Simulation summary

formula; symmetry; system; method; remark; result
Mo4 Re1 S5 Se5; P1; -; rVV10; -; "density of electronic states g(E) within roughly 0.4 eV on either side of the Fermi level 0.514 states/eV per atom; DOS spin polarization near EF 3.91 %; maximum atom-resolved spin moment 0.261 Bohr magnetons"
As3 La4 Se1; P2/c; neutral As antisite on the Se site (AsSe), 32-atom cell; HSE06; -; density of electronic states g(E) within roughly 0.4 eV on either side of the Fermi level 0.209 states/eV per atom
BaRu2O6; P-31m; (11-20) surface, 7.9 Å film; HSE06; doubtful: this k-mesh is coarse for a metal; work function 5.31 eV
Eu1 Ge2 Mg2; Fmmm; -; r²SCAN; -; calculated bandgap energy 0.00 eV